Relaxed structures from a DFT study of interstitial H near the interface of Al2O3 on cation-terminated In0.5Ga0.5As(001)

They can include metastable forms and reference structures, such as a clean host or a free molecule. Learned potentials proposed many of the starting structures, and made any amorphous part.

A periodic cell (Al58As48Ga28H3In28O98, charge +1), relaxed in r2SCAN:
263
Lattice="11.849 0 0 0 11.7451 0 0.4268 0.5867 31.418" pbc="T T T"
In 6.547 5.625 0.009
In 0.477 0.108 0.051
Ga 9.113 3.131 0.096
O 7.896 10.595 0.13
Ga 2.676 3.302 0.228
In 11.45 6.603 0.268
In 6.15 0.061 0.45
Ga 8.994 9.275 0.844
Ga 2.929 9.166 0.855
As 4.405 4.733 1.5
As 7.669 1.807 1.654
As 10.28 4.709 1.656
As 7.557 7.463 1.738
As 1.704 1.66 1.819
As 1.57 7.461 1.824
As 10.571 10.777 1.878
As 4.446 10.627 2.002
In 0.075 3.215 3.103
In 5.946 3.267 3.062
Ga 9.045 0.363 3.21
Ga 3.134 6.073 3.167
Ga 8.908 6.072 3.232
In 6.026 8.959 3.268
In 0.106 9.112 3.302
Ga 3.031 0.345 3.385
As 1.721 4.629 4.618
As 7.666 10.534 4.611
As 4.488 1.797 4.708
As 10.337 1.836 4.699
As 7.546 4.624 4.682
As 4.363 7.58 4.713
As 10.323 7.57 4.665
As 1.711 10.54 4.783
In 6.067 0.242 6.106
In 11.912 0.306 6.141
Ga 3.065 3.213 6.139
In 0.131 6.124 6.088
Ga 8.987 9.073 6.115
Ga 8.95 3.224 6.16
In 6.007 6.135 6.151
Ga 3.054 9.062 6.197
As 1.696 1.748 7.611
As 7.624 1.72 7.625
As 4.409 4.675 7.627
As 10.361 4.682 7.587
As 1.678 7.594 7.631
As 7.615 7.624 7.605
As 4.453 10.533 7.599
As 10.335 10.544 7.602
Ga 3.058 0.238 9.023
Ga 9.015 6.159 9.032
Ga 8.989 0.257 9.079
In 6.022 3.205 9.064
In 11.929 3.205 9.074
Ga 3.051 6.134 9.07
In 6.022 9.079 9.092
In 11.916 9.072 9.073
As 4.431 1.683 10.489
As 1.667 4.704 10.545
As 7.655 4.695 10.503
As 1.668 10.557 10.524
As 10.352 1.722 10.562
As 4.414 7.588 10.557
As 10.354 7.584 10.569
As 7.631 10.534 10.562
Ga 3 3.121 11.859
Ga 3.034 9.084 11.949
In 6.069 0.304 12.006
Ga 9 3.237 11.986
In 6.128 6.21 11.982
Ga 8.976 9.044 12.012
In 11.944 0.259 12.051
In 11.935 6.126 12.082
As 4.642 4.405 13.213
As 4.398 10.54 13.353
As 1.656 1.836 13.467
As 7.657 1.808 13.476
As 10.342 4.656 13.547
As 1.629 7.71 13.53
As 10.318 10.499 13.482
As 7.66 7.612 13.584
H 3.653 5.281 14.003
Ga 3.067 0.298 14.737
Ga 9.011 0.303 14.884
In 6.003 9.193 14.877
In 6.033 3.134 15.061
In 11.918 3.234 15.085
Ga 9.019 6.091 15.069
In 11.775 9.046 15.09
Ga 2.781 6.463 15.266
As 1.594 10.752 16.207
As 4.486 1.471 16.347
As 7.465 10.808 16.308
As 10.374 1.602 16.497
As 7.654 4.572 16.538
As 1.721 4.72 16.542
As 4.535 7.672 16.451
As 10.368 7.468 16.696
Ga 2.894 9.147 17.441
Ga 8.752 9.156 17.509
Ga 3.094 2.927 17.655
In 6.441 6.457 17.835
In 0.424 0.518 18.043
Ga 8.891 2.836 18.019
O 1.532 8.048 18.153
In 6.094 0.418 18.314
In 0.452 6.25 18.367
O 7.372 8.202 18.394
O 1.622 2.167 18.579
O 7.868 1.516 18.931
O 4.367 3.361 18.942
H 9.663 3.736 19.018
O 2.805 10.083 19.11
O 8.753 10.202 19.126
O 3.393 6.047 19.511
O 4.339 0.736 19.597
Al 1.36 9.025 19.604
O 5.738 10.288 19.675
O 0.742 4.657 19.776
Al 4.598 4.862 19.802
O 6.095 5.848 19.809
Al 7.232 9.331 19.777
O 11.505 9.357 19.833
O 11.683 11.786 19.965
Al 1.168 2.987 20.079
Al 10.206 10.674 20.138
Al 4.054 10.827 20.166
O 11.804 6.98 20.476
Al 4.402 2.27 20.592
Al 8.039 1.495 20.76
O 11.484 2.528 20.815
O 6.3 2.223 20.898
O 2.287 8.34 20.945
Al 3.124 6.834 21.001
O 9.601 0.514 21.119
O 2.625 2.954 21.083
O 7.215 8.235 21.2
Al 0.482 5.535 21.273
Al 11.021 8.368 21.345
O 4.777 4.04 21.381
Al 6.227 6.736 21.381
O 9.605 9.566 21.413
O 8.592 3.118 21.503
Al 11.449 0.878 21.655
O 3.224 10.63 21.809
Al 6.739 3.705 21.921
O 7.368 11.935 21.915
Al 10.319 3.308 21.95
O 2.151 5.681 21.994
O 4.576 6.944 21.989
O 4.331 1.206 22.171
O 10.979 4.93 22.246
O 1.283 0.941 22.388
Al 3.093 4.096 22.443
O 6.951 5.454 22.37
O 9.922 7.412 22.471
Al 8.518 8.572 22.503
O 0.365 9.071 22.518
Al 2.184 9.26 22.476
Al 6.011 1.093 22.62
Al 9.005 11.503 22.813
Al 2.9 12.113 22.831
O 10.888 11.452 23.032
O 11.041 2.315 23.237
O 6.543 2.703 23.363
Al 10.295 6.054 23.507
O 1.629 3.76 23.604
O 2.908 8.108 23.636
O 4.187 4.756 23.703
O 8.576 9.978 23.676
Al 1.079 2.069 23.8
Al 3.835 6.567 23.819
O 7.633 7.699 23.831
Al 11.834 10.237 23.823
O 8.857 1.183 23.946
Al 7.278 6.005 24.063
O 1.822 10.345 24.068
O 8.967 5.188 24.244
O 6.195 0.462 24.376
O 2.827 1.298 24.362
O 11.784 6.374 24.437
Al 7.352 1.784 24.613
Al 1.209 5.119 24.734
O 5.325 6.818 24.725
Al 10.339 1.677 24.898
Al 8.202 8.945 25.102
Al 2.431 8.991 25.102
O 12.118 1.45 25.232
Al 5.067 4.625 25.244
O 11.046 9.557 25.236
O 6.823 4.779 25.254
O 2.659 5.95 25.253
O 6.382 9.544 25.391
O 9.502 7.562 25.549
Al 8.563 4.141 25.709
Al 11.433 7.776 25.709
O 10.265 3.358 25.771
Al 3.719 1.453 25.891
Al 5.426 8.16 25.897
Al 6.1 11.222 25.853
O 4.66 3.009 25.967
O 7.856 2.521 26.078
O 1.273 8.319 26.215
O 3.758 8.755 26.217
O 9.772 0.494 26.264
O 1.064 4.302 26.308
O 4.592 11.79 26.539
O 8.617 9.696 26.699
Al 10.309 10.504 26.702
Al 0.763 1.045 26.843
O 4.562 5.348 26.899
Al 2.65 5.101 27.024
O 11.169 6.562 27.048
O 2.418 1.483 27.127
Al 11.443 3.663 27.086
Al 9.404 6.644 27.053
O 6.601 7.464 27.078
O 12.119 11.17 27.061
O 6.968 12.047 27.201
O 8.756 5.031 27.257
Al 8.484 1.265 27.365
Al 2.626 8.091 27.599
Al 4.888 3.653 27.74
O 11.571 2.067 27.866
O 1.945 6.448 27.984
Al 7.653 8.827 28.036
Al 5.629 6.322 28.123
O 3.134 3.803 28.211
O 10.843 9.443 28.21
Al 12.134 6.2 28.447
O 4.193 7.55 28.402
O 6.076 9.703 28.437
Al 5.438 12.091 28.355
O 4.941 2.08 28.469
O 8.843 2.65 28.544
O 6.3 4.602 28.473
O 8.887 7.454 28.465
Al 12.23 10.411 28.62
Al 8.045 4.205 28.72
O 11.771 4.49 28.684
O 1.979 9.518 28.688
Al 3.107 1.945 28.761
O 9.255 12.031 28.808
O 3.734 11.893 29.149
Al 10.563 1.415 29.22
Al 5.213 8.557 29.429
Al 10.012 8.465 29.46
O 8.454 9.487 29.527
O 6.21 7.107 29.74
O 11.453 7.176 29.678
O 11.761 11.771 29.715
Al 3.042 10.465 29.762
Al 8.095 11.147 29.787
O 6.54 12.017 29.829
O 1.742 2.127 29.917
Al 0.655 3.53 30.017
O 8.348 4.74 30.434
O 10.909 2.673 30.57
O 4.197 9.371 30.584
H 4.148 3.241 30.683
O 1.504 4.646 31.066
O 10.479 8.807 31.18
O 2.151 10.77 31.248

A periodic cell (Al58As48Ga28H3In28O98, charge -1), relaxed in r2SCAN:
263
Lattice="11.849 0 0 0 11.7451 0 0.4268 0.5867 31.418" pbc="T T T"
In 6.537 5.626 0.02
In 0.469 0.104 0.072
Ga 9.1 3.13 0.099
O 7.881 10.591 0.133
Ga 2.679 3.285 0.237
In 11.431 6.605 0.275
In 6.134 0.057 0.459
Ga 2.918 9.163 0.865
Ga 8.978 9.269 0.854
As 4.408 4.708 1.491
As 7.658 1.804 1.649
As 10.271 4.7 1.657
As 7.548 7.456 1.746
As 1.699 1.653 1.828
As 1.563 7.45 1.819
As 10.561 10.764 1.879
As 4.438 10.615 2.012
In 0.066 3.205 3.123
In 5.942 3.255 3.087
Ga 9.031 0.352 3.211
Ga 3.132 6.048 3.156
Ga 8.9 6.061 3.247
In 6.017 8.948 3.292
In 0.097 9.099 3.313
Ga 3.023 0.333 3.404
As 1.733 4.612 4.609
As 7.661 10.529 4.612
As 4.487 1.778 4.722
As 10.316 1.82 4.691
As 7.54 4.616 4.695
As 4.36 7.535 4.7
As 10.319 7.554 4.669
As 1.703 10.523 4.786
In 6.067 0.224 6.143
In 11.889 0.291 6.145
In 0.147 6.108 6.088
Ga 8.975 9.06 6.128
Ga 3.066 3.201 6.166
Ga 8.942 3.2 6.181
In 5.996 6.112 6.194
Ga 3.048 9.014 6.184
As 1.679 1.721 7.592
As 7.609 1.718 7.65
As 10.395 4.652 7.558
As 1.672 7.577 7.638
As 7.619 7.612 7.613
As 4.461 10.45 7.567
As 10.327 10.522 7.605
As 4.411 4.645 7.665
Ga 9.054 6.127 9.008
Ga 3.048 11.904 8.958
Ga 8.978 0.237 9.095
In 11.94 3.184 9.098
Ga 3.044 6.117 9.105
In 6.019 9.043 9.145
In 11.904 9.052 9.099
In 6.015 3.182 9.176
As 4.339 1.592 10.414
As 7.696 4.743 10.475
As 1.659 10.542 10.512
As 10.344 1.709 10.564
As 1.651 4.698 10.568
As 4.397 7.565 10.602
As 10.338 7.569 10.572
As 7.602 10.548 10.586
Ga 3.031 3.144 11.893
In 6.047 0.395 12.022
Ga 8.967 3.23 11.991
Ga 8.947 9.03 12.018
Ga 2.993 9.07 11.98
In 11.943 0.247 12.055
In 6.056 6.125 12.063
In 11.947 6.157 12.115
As 5.19 3.793 12.673
As 4.406 10.544 13.344
As 1.649 1.834 13.463
As 7.713 1.772 13.538
As 10.346 4.648 13.547
As 10.343 10.45 13.476
As 7.623 7.595 13.588
As 1.652 7.697 13.574
H 4.048 5.52 14.113
Ga 3.064 0.293 14.73
In 5.983 9.187 14.909
Ga 9.085 12.019 14.866
In 5.978 3.181 15.018
Ga 3.067 6.292 15.018
In 11.948 3.253 15.104
Ga 9.006 6.083 15.062
In 11.799 9.002 15.076
As 1.583 10.747 16.203
As 4.474 1.488 16.341
As 7.5 10.801 16.295
As 10.388 1.609 16.504
As 7.619 4.575 16.534
As 1.787 4.77 16.482
As 4.489 7.701 16.475
As 10.372 7.455 16.693
Ga 2.882 9.16 17.45
Ga 8.759 9.14 17.507
Ga 3.07 2.962 17.621
In 6.403 6.492 17.795
In 0.433 0.527 18.028
Ga 8.875 2.85 17.989
O 1.531 8.052 18.178
In 6.09 0.418 18.258
In 0.513 6.222 18.293
O 7.397 8.185 18.416
O 1.635 2.165 18.593
O 7.855 1.526 18.926
O 4.346 3.368 18.945
H 9.645 3.729 19.013
O 2.767 10.11 19.132
O 8.748 10.202 19.141
O 3.378 6.053 19.523
O 4.357 0.736 19.613
Al 1.344 9.021 19.616
O 5.718 10.265 19.681
O 0.742 4.667 19.778
Al 4.595 4.875 19.786
O 6.083 5.868 19.799
Al 7.222 9.332 19.766
O 11.489 9.367 19.846
O 11.682 11.789 19.967
Al 1.171 2.999 20.071
Al 10.2 10.68 20.131
Al 4.047 10.828 20.157
O 11.827 7.011 20.5
Al 4.398 2.286 20.567
Al 8.037 1.508 20.741
O 11.493 2.534 20.826
O 6.301 2.239 20.904
Al 3.12 6.851 21.004
O 2.296 8.364 20.963
O 9.602 0.532 21.12
O 2.62 2.966 21.091
O 7.214 8.249 21.211
Al 0.487 5.555 21.259
O 4.778 4.061 21.375
Al 6.221 6.748 21.363
Al 11.021 8.382 21.352
O 9.608 9.6 21.444
O 8.593 3.131 21.504
Al 11.454 0.874 21.628
O 3.23 10.655 21.829
Al 10.322 3.316 21.943
Al 6.737 3.724 21.909
O 7.369 11.952 21.913
O 2.153 5.697 22.01
O 4.575 6.96 21.997
O 4.33 1.252 22.176
O 10.983 4.942 22.236
O 1.276 0.951 22.391
Al 3.098 4.107 22.434
O 6.953 5.472 22.364
O 9.912 7.428 22.479
Al 8.509 8.59 22.506
O 0.364 9.09 22.529
Al 2.185 9.285 22.486
Al 6.013 1.125 22.596
Al 9.006 11.509 22.798
Al 2.907 12.152 22.816
O 10.889 11.477 23.044
O 11.036 2.352 23.257
O 6.549 2.728 23.361
Al 10.3 6.058 23.49
O 1.631 3.77 23.609
O 2.905 8.124 23.647
O 4.184 4.77 23.702
O 8.564 9.995 23.687
Al 1.062 2.085 23.793
Al 3.829 6.58 23.803
O 7.627 7.712 23.843
Al 11.829 10.253 23.828
O 8.857 1.186 23.946
Al 7.291 6.013 24.052
O 1.807 10.351 24.094
O 8.973 5.2 24.245
O 6.188 0.482 24.368
O 2.821 1.31 24.363
O 11.776 6.382 24.441
Al 7.353 1.795 24.597
Al 1.205 5.126 24.729
O 5.305 6.827 24.736
Al 10.335 1.686 24.893
Al 2.419 8.997 25.111
Al 8.193 8.958 25.105
O 12.115 1.461 25.235
Al 5.063 4.659 25.242
O 11.038 9.567 25.24
O 6.822 4.802 25.254
O 2.652 5.957 25.258
O 6.369 9.558 25.396
O 9.494 7.578 25.562
Al 8.557 4.151 25.709
Al 11.422 7.782 25.711
O 10.256 3.365 25.784
Al 6.096 11.242 25.841
Al 3.717 1.471 25.885
Al 5.414 8.172 25.899
O 4.653 3.033 25.964
O 7.847 2.531 26.067
O 1.262 8.322 26.226
O 3.746 8.765 26.229
O 9.768 0.504 26.27
O 1.055 4.311 26.309
O 4.59 11.807 26.535
O 8.606 9.71 26.702
Al 10.301 10.514 26.701
Al 0.764 1.05 26.84
O 4.554 5.364 26.905
Al 2.642 5.11 27.02
O 2.417 1.493 27.125
Al 11.44 3.665 27.09
O 11.159 6.564 27.052
Al 9.396 6.654 27.058
O 6.588 7.478 27.083
O 12.117 11.177 27.064
O 6.966 12.056 27.199
O 8.741 5.045 27.257
Al 8.478 1.281 27.365
Al 2.619 8.095 27.605
Al 4.879 3.664 27.736
O 11.567 2.067 27.868
O 1.937 6.452 27.988
Al 7.642 8.84 28.037
Al 5.618 6.334 28.129
O 3.126 3.812 28.208
O 10.837 9.449 28.208
O 4.183 7.557 28.414
O 6.065 9.712 28.441
Al 5.435 12.1 28.352
O 4.935 2.089 28.461
O 8.81 2.664 28.535
O 6.285 4.615 28.476
Al 12.126 6.202 28.451
O 8.876 7.465 28.467
Al 12.229 10.41 28.619
Al 8.03 4.219 28.722
O 11.766 4.491 28.688
O 1.977 9.523 28.693
Al 3.103 1.953 28.762
O 9.253 12.048 28.816
O 3.731 11.899 29.146
Al 10.583 1.4 29.229
Al 5.208 8.564 29.435
Al 10.003 8.474 29.46
O 8.449 9.504 29.518
O 6.206 7.116 29.744
O 11.446 7.183 29.677
O 11.765 11.762 29.72
Al 3.04 10.473 29.768
Al 8.091 11.161 29.792
O 6.534 12.027 29.828
O 1.728 2.119 29.907
Al 0.651 3.527 30.021
O 8.342 4.749 30.431
O 10.903 2.668 30.565
O 4.193 9.379 30.588
H 4.125 3.201 30.676
O 1.511 4.636 31.063
O 10.463 8.809 31.178
O 2.147 10.773 31.249

A periodic cell (Al58As48Ga28H3In28O98, net moment 1 μB), relaxed in r2SCAN:
263
Lattice="11.849 0 0 0 11.7451 0 0.4268 0.5867 31.418" pbc="T T T"
In 6.539 5.634 0.019
In 0.474 0.117 0.059
Ga 9.109 3.14 0.101
O 7.892 10.601 0.13
Ga 2.675 3.315 0.242
In 11.443 6.612 0.274
In 6.148 0.07 0.454
Ga 2.926 9.177 0.86
Ga 8.99 9.283 0.852
As 4.397 4.749 1.516
As 7.664 1.819 1.66
As 10.272 4.719 1.662
As 7.548 7.476 1.746
As 1.694 1.674 1.826
As 1.563 7.476 1.83
As 10.564 10.787 1.888
As 4.441 10.639 2.007
In 0.068 3.229 3.122
In 5.942 3.28 3.078
Ga 9.039 0.376 3.228
Ga 3.123 6.092 3.191
Ga 8.899 6.084 3.243
In 6.021 8.977 3.286
In 0.102 9.124 3.319
Ga 3.025 0.358 3.394
As 1.706 4.647 4.636
As 7.654 10.556 4.63
As 4.48 1.809 4.716
As 10.328 1.851 4.717
As 7.54 4.639 4.695
As 4.356 7.603 4.731
As 10.311 7.584 4.673
As 1.705 10.559 4.794
In 6.057 0.266 6.139
In 0.105 6.136 6.115
Ga 8.979 9.088 6.132
In 11.909 0.324 6.166
Ga 3.058 3.227 6.155
Ga 8.942 3.24 6.189
In 5.998 6.149 6.172
Ga 3.051 9.093 6.225
As 1.69 1.77 7.629
As 4.404 4.68 7.637
As 10.339 4.698 7.625
As 1.664 7.613 7.631
As 7.609 7.64 7.617
As 4.441 10.573 7.637
As 10.323 10.561 7.614
As 7.608 1.75 7.656
Ga 3.055 0.294 9.085
Ga 8.978 0.275 9.103
In 6.016 3.24 9.123
In 11.928 3.222 9.108
Ga 3.032 6.14 9.07
Ga 8.981 6.173 9.082
In 6.017 9.094 9.11
In 11.917 9.097 9.088
As 4.396 7.592 10.527
As 1.66 10.581 10.539
As 10.337 1.743 10.58
As 4.415 1.755 10.566
As 1.67 4.717 10.563
As 7.603 4.753 10.582
As 10.361 7.598 10.572
As 7.622 10.55 10.581
In 6.06 0.328 12.034
Ga 3.039 3.243 11.992
Ga 8.985 3.264 12.013
Ga 3.015 9.068 11.954
Ga 9.006 9.073 12.013
In 11.94 0.283 12.07
In 6.011 6.227 12.13
In 11.959 6.163 12.098
H 5.271 7.8 13.27
As 4.386 10.547 13.35
As 1.663 1.84 13.482
As 7.646 1.829 13.495
As 4.419 4.65 13.495
As 10.338 10.503 13.505
As 10.391 4.639 13.552
As 7.79 7.58 13.606
As 1.695 7.666 13.552
Ga 3.078 0.303 14.747
In 5.962 9.082 14.837
Ga 8.99 0.291 14.895
Ga 3.069 6.128 14.938
In 5.984 3.202 15.014
In 11.942 3.211 15.119
Ga 9.096 6.044 15.11
In 11.83 9.002 15.072
As 1.629 10.718 16.208
As 4.507 1.485 16.336
As 7.438 10.745 16.271
As 4.506 7.558 16.406
As 10.373 1.573 16.502
As 7.667 4.545 16.536
As 1.775 4.721 16.49
As 10.415 7.456 16.709
Ga 2.921 9.073 17.414
Ga 8.763 9.128 17.485
Ga 3.08 2.925 17.627
In 6.443 6.45 17.798
In 0.443 0.49 18.022
Ga 8.891 2.819 18.007
O 1.546 8.024 18.153
In 6.099 0.392 18.27
In 0.529 6.202 18.32
O 7.401 8.171 18.392
O 1.634 2.134 18.583
O 7.863 1.496 18.923
O 4.351 3.347 18.939
H 9.663 3.7 19.024
O 2.833 10.045 19.091
O 8.766 10.186 19.107
O 3.379 6.034 19.512
O 4.359 0.714 19.597
Al 1.377 9.008 19.589
O 5.75 10.26 19.669
O 0.753 4.633 19.772
Al 4.595 4.854 19.784
O 6.087 5.845 19.79
Al 7.247 9.31 19.757
O 11.522 9.348 19.83
O 11.686 11.773 19.954
Al 1.177 2.964 20.071
Al 10.213 10.654 20.119
Al 4.068 10.802 20.146
O 11.824 6.971 20.475
Al 4.405 2.26 20.57
Al 8.04 1.484 20.744
O 11.493 2.511 20.819
O 6.304 2.219 20.896
O 2.294 8.336 20.947
Al 3.124 6.828 20.998
O 9.604 0.501 21.111
O 2.628 2.938 21.086
O 7.225 8.223 21.193
Al 0.492 5.523 21.256
Al 11.036 8.353 21.333
O 4.781 4.038 21.371
Al 6.228 6.727 21.358
O 9.615 9.552 21.402
O 8.597 3.107 21.498
Al 11.455 0.854 21.63
O 3.228 10.63 21.802
Al 10.326 3.294 21.942
Al 6.742 3.702 21.907
O 7.373 11.935 21.916
O 2.157 5.673 21.998
O 4.581 6.94 21.984
O 4.336 1.213 22.168
O 10.99 4.918 22.234
O 1.28 0.93 22.385
Al 3.103 4.086 22.433
O 6.959 5.451 22.356
O 9.928 7.403 22.468
Al 8.525 8.564 22.491
O 0.368 9.064 22.519
Al 2.187 9.26 22.47
Al 6.016 1.101 22.606
Al 9.009 11.502 22.803
Al 2.907 12.119 22.814
O 10.891 11.45 23.028
O 11.042 2.325 23.248
O 6.551 2.708 23.358
Al 10.309 6.039 23.489
O 1.637 3.752 23.604
O 2.911 8.106 23.633
O 4.192 4.755 23.696
O 8.581 9.973 23.666
Al 1.072 2.065 23.79
Al 3.837 6.564 23.801
O 7.635 7.696 23.828
Al 11.835 10.232 23.817
O 8.862 1.176 23.948
Al 7.298 5.997 24.045
O 1.819 10.337 24.07
O 8.979 5.183 24.238
O 6.196 0.468 24.373
O 2.829 1.292 24.355
O 11.785 6.366 24.438
Al 7.357 1.785 24.603
Al 1.214 5.111 24.726
O 5.314 6.814 24.728
Al 10.342 1.679 24.895
Al 8.202 8.945 25.093
Al 2.429 8.985 25.097
O 12.121 1.449 25.232
Al 5.069 4.648 25.241
O 6.829 4.788 25.249
O 11.047 9.557 25.235
O 2.661 5.945 25.251
O 6.38 9.547 25.388
O 9.499 7.566 25.553
Al 8.565 4.144 25.708
Al 11.431 7.771 25.704
O 10.264 3.358 25.779
Al 6.102 11.228 25.848
Al 3.721 1.461 25.881
Al 5.423 8.161 25.891
O 4.658 3.023 25.964
O 7.855 2.523 26.071
O 1.271 8.315 26.214
O 3.755 8.757 26.218
O 9.774 0.497 26.269
O 1.063 4.304 26.307
O 4.596 11.8 26.537
O 8.614 9.701 26.693
Al 10.309 10.506 26.697
Al 0.766 1.047 26.841
O 4.561 5.358 26.903
Al 2.648 5.106 27.019
O 2.421 1.489 27.122
Al 11.446 3.665 27.088
Al 9.401 6.65 27.055
O 11.166 6.565 27.051
O 6.594 7.472 27.081
O 12.121 11.173 27.063
O 6.97 12.05 27.201
O 8.752 5.038 27.256
Al 8.484 1.272 27.363
Al 2.623 8.095 27.598
Al 4.886 3.66 27.736
O 11.574 2.068 27.868
O 1.943 6.451 27.983
Al 7.648 8.836 28.032
Al 5.623 6.33 28.127
O 3.132 3.809 28.208
O 10.839 9.45 28.211
Al 12.132 6.205 28.45
O 4.187 7.557 28.41
O 6.071 9.711 28.438
Al 5.437 12.097 28.352
O 4.94 2.087 28.468
O 8.835 2.659 28.54
O 6.296 4.61 28.475
O 8.882 7.462 28.465
Al 12.228 10.415 28.622
Al 8.041 4.214 28.721
O 11.771 4.494 28.686
O 1.976 9.522 28.691
Al 3.106 1.952 28.757
O 9.254 12.042 28.814
O 3.732 11.899 29.145
Al 10.568 1.418 29.223
Al 5.21 8.565 29.431
Al 10.007 8.473 29.46
O 8.449 9.497 29.521
O 6.206 7.114 29.744
O 11.45 7.183 29.68
O 11.762 11.774 29.719
Al 3.04 10.472 29.764
Al 8.092 11.156 29.788
O 6.536 12.025 29.831
O 1.742 2.132 29.916
Al 0.656 3.536 30.02
O 8.344 4.749 30.435
O 10.908 2.679 30.57
O 4.195 9.38 30.587
H 4.144 3.257 30.691
O 1.503 4.654 31.066
O 10.471 8.816 31.181
O 2.15 10.78 31.248
